## Al7BN8 (Cm), Er on B's site, an ordered alloy
HSE06 results
remark: this charge state isn't settled
Er–N nearest-neighbour bond length for charge 0: 2.18 angstrom
off-center displacement of Er (charge state 0): 0.18 angstrom
Er–N nearest-neighbour bond length for charge -2: 2.17 angstrom
off-center displacement of Er (charge state -2): 0.16 angstrom